Simulation summary

RhAl (Pm-3m), Na migration by the vacancy mechanism, on Al's site, paired with a vacancy of Al
functional: RPBE on r2SCAN geometries
remark: not checked against measurements
binding energy of the solute–vacancy pair (positive values mean binding): -0.17 eV